First-principles data

Q: What does rev-vdW-DF2 give for *AlHCl2 → *AlHCl + *Cl over Ni(111) (remark: DFT didn't follow the whole path)?
A: The Al-Cl bond length in the transition state (breaking bond) is 2.39 angstrom, the absolute value of the transition-state imaginary frequency, frozen slab is 18 1/cm, the Q_ads^TS (Bader, net) is 0.13 e and the ZPE correction to the forward barrier is -0.01 eV.